Computed values

| crystal | symmetry | method | formation energy per atom [eV per atom] | lab value |
|---|---|---|---|---|
| intermetallic TbAuIn | P6̄2m, No. 189 | r2SCAN | -0.88 | - |
| LiLu₃O₅ (lithium lutetium oxide) | P1̄, No. 2 | HSE06 | -3.33 | - |
| BaF2 | P63/mmc | PBE | -3.75 | BaF2 (Fm-3m): formation enthalpy = -1207.1 kJ/mol, or -4.1703 eV/atom (298 K) |
| B1 Gd1 Os2 Si2 | P4/mmm, No. 123 | PBE | -0.51 | - |
| Rb₂La₂ZnTe₅ (rubidium lanthanum zinc telluride) | P2₁/m, No. 11 | r2SCAN+rVV10 | -1.46 | - |
| CaBiO2Cl | I4mm | r2SCAN+rVV10 | -2.27 | - |
| La₂IrSi (lanthanum iridium silicide) | Cmc2₁, No. 36 | r2SCAN | -0.81 | - |
| CsSbF6 | P-31c | r2SCAN | -2.77 | - |
| Ge9As2Te9 | Cm | r2SCAN+rVV10 | -0.02 | - |
| NbCoSi (niobium cobalt silicide) | Pnma, No. 62 | r2SCAN | -0.69 | - |
| Au1 B1 F4 | Cmcm, No. 63 | r2SCAN | -2.19 | - |
| Cl1 Eu2 P2 Sc1 | P3̄m1, No. 164 | r2SCAN | -1.82 | - |
| Ba₄Mn₃O₁₀ (barium manganese oxide) | Cmce, No. 64 | r2SCAN | -2.67 | - |
| LiCuAl2 | Fm-3m | PBE | -0.20 | - |
| half-Heusler HfIrSb | - | r2SCAN | -1.05 | - |
| LiBi2SbO6 | P21/c | HSE06 | -1.37 | - |